Calculated properties

[DFT-PBEsol] AlB₂N₃ (I-4m2), P = 3 GPa: V/N = 7.2 A^3/atom
[r2SCAN+D3(BJ)] ZrSn₂S₅Se (P3m1): V/N = 23.4 A^3/atom